- non-crystalline In-Zn oxide of metal composition In:Zn = 1:5, Zn atom (bonded to 4 O; 3.68 Å from the defect) at an O vacancy holding one H (charge -1; as H on metal; the missing O was bonded to 4 Zn; nearest metals Zn at 1.9 Å, Zn at 1.9 Å, Zn at 2.0 Å, Zn at 2.5 Å and In at 3.0 Å): HSE06 on r²SCAN geometries (remark: such values missed their lab check; a learned potential made the glass; it may ionize in a larger cell; metals trap two of the electrons, and in HSE06 such forms are almost never as stable as charge +1; the sign means little, as η is near 1) C_Q (e²qQ/h) of ⁶⁷Zn -17.1 MHz
- amorphous In-Zn oxide (In:Zn = 1:3), Zn atom (bonded to 4 O; 3.76 Å from the defect) at interstitial H (charge -1; as H on metal; nearest metals Zn at 1.6 Å, Zn at 1.7 Å, Zn at 2.7 Å, In at 2.9 Å and Zn at 3.2 Å): LAK on r²SCAN geometries (remark: such values missed their lab check; a learned potential made the glass; usually not the lowest form at this charge; includes a lasting rearrangement of the glass) C_Q (e²qQ/h) of ⁶⁷Zn 7.5 MHz
- amorphous mixed oxide of indium, gallium and zinc in the atomic proportions 2:1:3, Zn atom (bonded to 4 O; 3.68 Å from the defect) at an O vacancy (charge +2; the missing O was bonded to 2 Ga and 2 Zn; nearest metals Ga at 2.1 Å, Zn at 2.2 Å, Zn at 2.4 Å, Ga at 2.4 Å and Zn at 3.2 Å): LAK on r²SCAN geometries (remark: such values missed their lab check; a learned potential made the glass) C_Q (e²qQ/h) of ⁶⁷Zn 16.5 MHz
- non-crystalline Ga-Zn oxide of metal composition Ga:Zn = 1:1, Zn atom (bonded to 4 O at 1.94 to 2.01 Å) (the lower in coupling of 2 such), defect-free quenched configuration #8: LAK on r²SCAN geometries (remark: such values missed their lab check; a learned potential made the glass) C_Q (e²qQ/h) of ⁶⁷Zn -14.0 MHz
- amorphous Ga-Zn oxide (Ga:Zn = 1:5), Zn atom (bonded to 4 O; 3.19 Å from the defect) at an O vacancy holding two H (charge 0; as two H on metals; the missing O was bonded to 1 Ga and 3 Zn; nearest metals Ga at 1.8 Å, Zn at 2.0 Å, Zn at 2.7 Å, Zn at 2.8 Å and Zn at 3.1 Å): HSE06 on r²SCAN geometries (remark: such values missed their lab check; a learned potential made the glass) C_Q (e²qQ/h) of ⁶⁷Zn 16.6 MHz
- non-crystalline Ga-Zn oxide of metal composition Ga:Zn = 1:2, Zn atom (bonded to 4 O at 1.89 to 2.11 Å), defect-free quenched configuration #5: LAK on r²SCAN geometries (remark: such values missed their lab check; a learned potential made the glass) C_Q (e²qQ/h) of ⁶⁷Zn -24.3 MHz
- non-crystalline Ga-Zn oxide of metal composition Ga:Zn = 2:1, Zn atom (bonded to 4 O; 3.11 Å from the defect) at interstitial H (charge -1; as H on metal; nearest metals Ga at 1.6 Å, Zn at 2.5 Å, Zn at 3.0 Å, Zn at 3.1 Å and Zn at 3.2 Å): r²SCAN (remark: such values missed their lab check; a learned potential made the glass; usually not the lowest form at this charge; the sign means little, as η is near 1) C_Q (e²qQ/h) of ⁶⁷Zn -18.8 MHz, electric field gradient asymmetry parameter 0.92
- non-crystalline In-Zn oxide of metal composition In:Zn = 1:2, Zn atom (bonded to 4 O; to 5 O without the defect; 2.94 Å from the defect) at an O vacancy (charge +2; the missing O was bonded to 2 In and 2 Zn; nearest metals In at 2.4 Å, Zn at 2.5 Å, Zn at 2.7 Å, In at 2.8 Å and Zn at 2.9 Å): HSE06 on r²SCAN geometries (remark: such values missed their lab check; a learned potential made the glass; includes a lasting rearrangement of the glass) C_Q (e²qQ/h) of ⁶⁷Zn 20.0 MHz
- amorphous InGaZnO4 of low density (5.53 g/cm³), Zn atom (bonded to 5 O; 2.73 Å from the defect) at two interstitial H from a split H2 (charge 0; as one H on metal and a hydroxyl; the metals nearest to either H are Zn at 1.6 Å, Ga at 2.4 Å, Zn at 2.5 Å, Ga at 2.6 Å and Zn at 2.7 Å): LAK on r²SCAN geometries (remark: such values missed their lab check; a learned potential made the glass) C_Q (e²qQ/h) of ⁶⁷Zn -22.6 MHz